Q: What does r2SCAN give for Ti4VN5 [I4/m]?
A: The density is 5.51 g cm⁻³, the cohesive energy is 6.55 eV atom⁻¹ and the density of states at the Fermi energy is 0.267 per eV per atom.